First-principles data

Task: estimate the HSE06 on r²SCAN geometries result for Ge-doped AlP (F-43m, 6.25% of Al sites substituted, 1.5×10²¹ cm⁻³) (periodic array of neutral dopants, at the undoped r2SCAN lattice, no spin-orbit coupling) (remark: this method missed its lab check).
Answer: calculated ΔEg on doping (host-like band edges) -0.026 eV

Task: estimate the TASK on r²SCAN geometries result for rutile GeO2 (P42/mnm) containing 1.5×10²¹ cm⁻³ substitutional H on O sites (2.08% site fraction) (periodic array of neutral dopants, at the undoped r2SCAN lattice, no spin-orbit coupling) (remark: the same calculation in HSE06 missed its lab check; dopant states pin the Fermi level, so the carrier count is an estimate).
Answer: calculated ΔEg on doping (host-like band edges) 0.253 eV

Q: What does TASK on r²SCAN geometries give for MgZnO2 (Pmc21) with Al on 3.12% of the Zn sites (6.6×10²⁰ cm⁻³) (ordered alloy, periodic array of neutral dopants, at the undoped r2SCAN lattice, no spin-orbit coupling) (remark: the same calculation in HSE06 missed its lab check)?
A: The calculated ΔEg on doping (host-like band edges) is -0.057 eV.

Task: estimate the LAK on r²SCAN geometries result for bulk AlP (F-43m) in which 3.12% of the aluminum sites are occupied by silicon (impurity density 7.6×10²⁰ cm⁻³) (periodic array of neutral dopants, at the undoped r2SCAN lattice, no spin-orbit coupling) (remark: the same calculation in HSE06 missed its lab check).
Answer: calculated ΔEg on doping (host-like band edges) -0.030 eV

Task: estimate the r²SCAN result for bulk GaSb (F-43m) in which 1.56% of the gallium sites are occupied by tin (impurity density 2.7×10²⁰ cm⁻³) (periodic array of neutral dopants, at the undoped r2SCAN+rVV10 lattice, no spin-orbit coupling) (remark: the same calculation in HSE06 missed its lab check).
Answer: calculated ΔEg on doping (host-like band edges) -0.015 eV

Q: What does LAK on r²SCAN geometries give for bulk CdTe (F-43m) in which 3.12% of the tellurium sites are occupied by nitrogen (impurity density 4.5×10²⁰ cm⁻³) (periodic array of neutral dopants, at the undoped r2SCAN+rVV10 lattice, no spin-orbit coupling) (remark: the same calculation in HSE06 missed its lab check)?
A: The calculated ΔEg on doping (host-like band edges) is -0.239 eV.

Q: What does r²SCAN give for P-4m2 InAlP2 doped with 1.4×10²¹ cm⁻³ Si (12.5% of the Al sites) (ordered alloy, periodic array of neutral dopants, at the undoped r2SCAN lattice, no spin-orbit coupling) (remark: the same calculation in HSE06 missed its lab check)?
A: The calculated ΔEg on doping (host-like band edges) is -0.039 eV.

Task: estimate the r²SCAN result for SiC (polytype 4H, P63mc) with 7.6×10²⁰ cm⁻³ of Se impurities at 1.56% occupancy of the C sublattice (periodic array of neutral dopants, site beside 4 Si (hexagonal), at the undoped r2SCAN lattice, site symmetry m, no spin-orbit coupling) (remark: not checked against measurements; another form is close in energy, and other methods may prefer it; other states lie between the host-like edges).
Answer: calculated ΔEg on doping (host-like band edges) -0.033 eV